DFT results

compound, system, theory, remark, initial-state Zn 1s binding-energy shift (relative to its element's mean in the defect-free film) [eV], initial-state Zn 1s binding-energy shift (relative to the same atom without the defect) [eV]
InGaZnO₄ (amorphous), "Zn atom (bonded to 4 O; 3.68 Å from the defect) at interstitial H (charge +1; as a hydroxyl; nearest metals Ga at 2.4 Å, In at 2.5 Å, In at 2.7 Å, In at 2.9 Å and In at 3.0 Å)", r2SCAN meta-GGA, "not checked against measurements; a learned potential made the glass; without the cell's charged background, about 0.2 eV higher per unit of positive charge; with the core hole its sign may differ", 0.26, -0.01